Calculations on the ligand transfer O* + Hacac → O-H* + acac*, which hands acac to a top Zr atom (originally bonded to 6 O) on clean (-111)-oriented slab of monoclinic ZrO2 (1.33 nm² cell) with r²SCAN+rVV10 yield a zero-point correction to the adsorption energy before reaction of 0.01 eV and a zero-point correction to the reaction energy (from the separated reactants to the product) of 0.00 eV.

Calculations on the reaction SiH2Cl2(g) → SiHCl2* + H* (dissociative adsorption; SiHCl2 goes to the Ge atom and H to the Si atom) at two neighbouring rebonded atoms at a step's foot (bare Si and bare Ge) on otherwise H-terminated Si(001)-(2×1) with rebonded SB steps (4.73 nm² cell) with r²SCAN+rVV10 yield a zero-point correction to the adsorption energy before reaction of 0.01 eV and a zero-point correction to the reaction energy (from the separated reactants to the product) of 0.02 eV.

With r²SCAN+rVV10, we obtain for the reaction SiH3CH3(g) → SiH2CH3* + H* (dissociative adsorption; SiH2CH3 goes to the C atom and H to the Si atom) at an atom of a step's edge and the lower terrace's nearest (bare Si and bare C) on stepped 4H-SiC(000-1) surface with bilayer steps, H-terminated except at the reaction site (2.62 nm² cell) a zero-point correction to the adsorption energy before reaction of 0.05 eV and a zero-point correction to the reaction energy (from the separated reactants to the product) of 0.15 eV.

Calculations on the etch step (*Si)SiF3 + F2(g) → *SiF + SiF4(g) (F2 breaking the last Si-Si back bond; once the site has reacted with 2 F2) on mono-F-terminated Si(111), one F per top-layer Si (1.15 nm² cell) with r²SCAN+rVV10 (remark: an adsorbed atom starts beneath the surface) yield a zero-point correction to the adsorption energy before reaction of 0.02 eV.

Calculations on the etch step CHF3(g) → CHF2 (on 1 N) + F (on 1 Si), with the surface's N-Si parted (CHF3 breaking its C-F bond) on β-Si3N4(10-10) surface without terminating groups (1.32 nm² cell) with r²SCAN+rVV10 yield a zero-point correction to the adsorption energy before reaction of 0.02 eV and a zero-point correction to the reaction energy (from the separated reactants to the product) of 0.06 eV.

Calculations on the etch step (*O)2SnF2 + H2O(g) → (*O)SnF2(OH) + *OH (H2O breaking the Sn-O back bond; once the site has reacted with 1 HF; Sn in place of the reacting Si atom; the site also has a dative bond to *OH) on single-silanol-terminated (101) surface of α-cristobalite SiO2 with a hydroxyl density of 4.9 nm⁻² (1.63 nm² cell) with r²SCAN+rVV10 yield a zero-point correction to the adsorption energy before reaction of 0.11 eV and a zero-point correction to the reaction energy (from the separated reactants to the product) of 0.07 eV.

Calculations on the reaction O2 → O* + O* (dissociative adsorption) on bare Ru(0001) (1.01 nm² cell) with r²SCAN+rVV10 yield a zero-point correction to the adsorption energy before reaction of 0.03 eV and a zero-point correction to the reaction energy (from the separated reactants to the product) of 0.04 eV.

With r²SCAN+rVV10, we obtain for the reaction H2(g) + Cl* → H* + HCl(g) (exchange with a surface group; the molecule's H atom bonds to the surface group's Cl atom, and the rest of the molecule stays on the surface) at a surface Ga atom on otherwise clean GaN(11-20) (a neighbouring N bears H, 1.14 nm² cell) a zero-point correction to the adsorption energy before reaction of 0.10 eV and a zero-point correction to the reaction energy (from the separated reactants to the separated products) of 0.07 eV.

Calculations on the etch step HF(g) → F (on 1 In) + H (on 1 O) (HF splitting its H-F bond, starting over In and O) on OH-covered amorphous InGaZnO4 (6.9 nm⁻²) (1.16 nm² cell) with r²SCAN+rVV10 (remark: one patch of a glass that a learned potential made; the surface is metastable, as it has a lower form) yield a zero-point correction to the adsorption energy before reaction of 0.08 eV and a zero-point correction to the reaction energy (from the separated reactants to the product) of 0.11 eV.

Calculations on the etch step *ZnF2 + HF(g) → *ZnF2-F + H (on 1 O) (HF splitting its H-F bond) on F-terminated wurtzite ZnO(10-10) with 11.9 F/nm² (1.34 nm² cell) with r²SCAN+rVV10 (remark: the surface is metastable, as it has a lower form) yield a zero-point correction to the adsorption energy before reaction of 0.08 eV and a zero-point correction to the reaction energy (from the separated reactants to the product) of 0.07 eV.

With r²SCAN+rVV10, we obtain for the etch step HBr(g) → Br (on 1 Hf) + H (on 1 O) (HBr splitting its H-Br bond, starting over Hf and O) on fluorinated monoclinic HfO2(001), with 7.6 bridging F per nm² (1.06 nm² cell) (remark: the surface is metastable, as it has a lower form) a zero-point correction to the adsorption energy before reaction of 0.02 eV and a zero-point correction to the reaction energy (from the separated reactants to the product) of 0.15 eV.

With r²SCAN+rVV10, we obtain for the etch step *NH + HF(g) → F (on 1 Al) + *NH-H (HF splitting its H-F bond; once the site has reacted with 1 HF) on clean AlN(10-10) surface (0.93 nm² cell) a zero-point correction to the adsorption energy before reaction of 0.05 eV and a zero-point correction to the reaction energy (from the separated reactants to the product) of 0.14 eV.

With r²SCAN+rVV10, we obtain for the ligand transfer F* + In(CH3)3 → CH3* + InF(CH3)2, which hands CH3 to a top La atom (originally bonded to 9 F) on LaF3 (0001) (1.33 nm² cell) a zero-point correction to the adsorption energy before reaction of 0.05 eV and a zero-point correction to the reaction energy (from the separated reactants to the separated products) of -0.02 eV.

Calculations on the etch step O3(g) → O (on 1 Ir) + O2 (on 2 Ir) (O3 breaking its O-O bond) on clean Ir(111) slab (1.02 nm² cell) with r²SCAN+rVV10 yield a zero-point correction to the adsorption energy before reaction of 0.04 eV.

With r²SCAN+rVV10, we obtain for the ligand transfer O* + SF4 → O-SF3* + F*, which hands F to a top Al atom (originally bonded to 3 O) on clean amorphous Al2O3 surface (1.11 nm² cell) (remark: a ligand has nearly transferred in the adsorbed state; one patch of a glass that a learned potential made) a zero-point correction to the adsorption energy before reaction of 0.03 eV.

Calculations on the reaction HfCl4 → HfCl3* + Cl* (dissociative adsorption) on bare hexagonal La2O3(0001) (1.20 nm² cell) with r²SCAN+rVV10 yield a zero-point correction to the adsorption energy before reaction of 0.04 eV and a zero-point correction to the reaction energy (from the separated reactants to the product) of 0.04 eV.

With r²SCAN+rVV10, we obtain for the reaction H2S(g) → SH* + H* (dissociative adsorption) at the two atoms of one dimer (bare As and bare As) on clean (001) surface of GaAs in the β2(2×4) structure (the dimer is a top one, 2.55 nm² cell) (remark: the adsorbed state is at another site) a zero-point correction to the adsorption energy before reaction of 0.06 eV.

With r²SCAN+rVV10, we obtain for the ligand transfer F* + BCl3 → Cl* + BFCl2, which hands Cl to a top Zn atom (originally bonded to 5 F) on ZnF2 (110) (1.65 nm² cell) a zero-point correction to the adsorption energy before reaction of 0.05 eV and a zero-point correction to the reaction energy (from the separated reactants to the separated products) of 0.01 eV.

Calculations on the reaction SiH2Cl2(g) → SiHCl2* + H* (dissociative adsorption; SiHCl2 goes to the Sn atom and H to the Si atom) at the two atoms of one dimer (bare Si and bare Sn) on clean silicon (001) surface with a 2×1 reconstruction (2.36 nm² cell) with r²SCAN+rVV10 yield a zero-point correction to the adsorption energy before reaction of 0.02 eV.

Calculations on the etch step CH3F(g) → CH3 (on 1 O) + F (on 1 Ir) (CH3F breaking its C-F bond) on clean IrO2(110) surface (1.20 nm² cell) with r²SCAN+rVV10 yield a zero-point correction to the adsorption energy before reaction of 0.07 eV and a zero-point correction to the reaction energy (from the separated reactants to the product) of 0.09 eV.